DFT results

Compound	Functional	Remark	Static relative permittivity ε_r
amorphous Al44Si34La15Hf7 oxynitride with 46% N	r2SCAN	a learned potential made the glass	12.5
glassy AlLiOx (Al:Li = 80:20)	r2SCAN	a learned potential made the glass	7.74
glassy Ge–Si–Se (29 at.% Ge, 18 at.% Si and 53 at.% Se)	r2SCAN	a learned potential made the glass	12.1
glassy SnZrInOx (Sn:Zr:In = 56:28:16)	r2SCAN	a learned potential made the glass	16.6
glassy Hf-Si-Zr-O-N (cation ratio Hf:Si:Zr = 62:25:13, N/(N+O) = 0.47)	r2SCAN	a learned potential made the glass	19.3
glassy Si-B-O-N (cation ratio Si:B = 54:46, N/(N+O) = 0.39)	r2SCAN	a learned potential made the glass	4.82
amorphous Si51Na28B21 oxide	r2SCAN	a learned potential made the glass	5.20
glassy Ge–Se–S (31 at.% Ge, 50 at.% Se and 19 at.% S)	r2SCAN	a learned potential made the glass	6.99
glassy NbTiWOx (Nb:Ti:W = 67:25:8)	r2SCAN	a learned potential made the glass	27.1
glassy BiPbOx (Bi:Pb = 51:49)	r2SCAN	a learned potential made the glass	20.7
amorphous Sn52Ga23In19Zr6 oxide	r2SCAN	a learned potential made the glass	13.9